formula	system	theory	remark	¹¹B quadrupolar coupling constant C_Q [MHz]
c-boron nitride	complex formed by a N vacancy and Be at the B position, charge +1, spin 1/2, about C3v symmetry, nucleus: B with 4 N at 1.55 to 1.57 Å, 2.57 Å from the atom with the most spin, mean of 3 alike, the lower in isotropic coupling's size of 2 such	DD-PBE0 on HSE06 geometries	the sign means little, as η is near 1	0.33